{"formula": "clean Ru(0001) surface", "case": "reaction HfCl4 → HfCl3* + Cl* at a full inhibitor layer of benzotriazole (bound by benzotriazole → C6H5N3*; 1.9 per nm²), 1.57 nm² cell", "xc": "r²SCAN+rVV10", "Bader charge on the reacting Ru atom in the transition state [e]": 0.13, "Bader charge on the reacting Hf atom in the transition state [e]": 2.23, "Bader charge on the reacting Cl atom in the transition state [e]": -0.51}